Calculated properties

α-cristobalite GeO2 (P41212), (100) surface, 9.9 Å film by HSE06 => ionization energy 9.67 eV
(0001) corundum-type indium sesquioxide surface (R-3c), 4.9 Å film by PBE => ionization energy 5.59 eV; vs experiment: In2O3 (Ia-3): ionisation energy = 8.15 eV
BaCO3 (Pnma), (001) surface, 17.8 Å film by LDA => ionization energy 4.42 eV
indium gallium nitride InGaN2 (P3m1), (11-20) face, 6.7 Å film by HSE06@PBE => ionization energy 6.18 eV
(001) B-tantalum(V) oxide surface, 13.4 Å film by PBEsol => ionization energy 8.45 eV
zinc-blende GaSb (F-43m), (110) surface, 17.3 Å film by LDA => ionization energy 4.58 eV; vs experiment: ionisation energy = 4.76 eV (single crystal, (110) face, photoelectric threshold)
ZrPtS2Se2 (Pm), sheet, 2 layers by rev-vdW-DF2 (remark: doubtful) => ionization energy 6.03 eV
(100) ferroelectric orthorhombic zirconium oxide surface, 10.5 Å film by PBE => ionization energy 7.29 eV
hafnium zirconium sulfide Hf2ZrS6 (P-31m), isolated sheet, 4 layers by LDA => ionization energy 6.47 eV
SnSSe, substitutional As impurity at the Se site (As_Se) in a sheet, 8.33% As by HSE06 (remark: doubtful: the k-mesh, or the interpolation on it, may be too coarse) => ionization energy 6.25 eV
antimony tritelluride (R-3m), isolated sheet, 2 layers by r2SCAN => ionization energy 4.69 eV
yttrium scandium aluminum nitride Y2ScAlN4 (R3m), (11-20) face, 6.6 Å film by PBE => ionization energy 3.22 eV